First-principles data

Calculations on TaMoS4 (space group #187) (pressure: 0.5 GPa) with optB88-vdW yield a volume of 18.9 Å³ per atom.